Computed values

[PBE+D3(BJ)] trigonal ordered SbCl1.5I1.5 [P31m, No. 157], atomically thin sheet, layer number N = 1 (remark: doubtful): conduction band minimum below the vacuum level = 4.5 eV
[DFT-LDA] rhombohedral SnZnSe2 [R3m, No. 160]: elastic tensor component C33 = 40.33 GPa, elastic tensor component C44 = 10.81 GPa, ν_H = 0.272
[DFT-LDA] tetragonal CaMoO4 [I4_1/a, No. 88]: arithmetic mean of the Voigt and Reuss shear moduli = 38.20 GPa, E_Hill = 101.1 GPa, elastic tensor component C11 = 165.3 GPa, elastic tensor component C12 = 80.99 GPa, elastic tensor component C13 = 55.85 GPa, elastic tensor component C33 = 145.6 GPa [observed: shear modulus 39.9 GPa (powellite, single crystal, 298 K, isotropic average), Young's modulus 103 GPa, C11 144 GPa (powellite, single crystal, 298 K), C12 64.8 GPa (single crystal, 293 K), C13 47 GPa (powellite, single crystal, 298 K), C33 126.5 GPa (tetragonal, single crystal, 298 K)]
[DFT-LDA] triclinic In3GaSe3S3 [P1, No. 1]: ΔE_f = -0.6 eV per atom
[DFT (PBEsol)] orthorhombic Sr2HfZrO6 [Pmna, No. 53], neutral Hf-on-Zr antisite, 40-atom simulation cell, with respect to the elemental phases (remark: doubtful): defect formation energy = -0.5 eV
[DFT-LDA] monoclinic SnGeS2Se2 [Pm, No. 6], atomically thin sheet, layer number N = 1 (remark: doubtful): ionisation energy = 6.3 eV
[DFT (PBEsol)] trigonal MgCdHgZnS4 [P3, No. 143]: volume per atom = 23 A^3/atom
[DFT (PBEsol)] trigonal PdTeSe(11-20) [P3m1, No. 156], film 3.9 angstroms in thickness: ionisation energy = 4.3 eV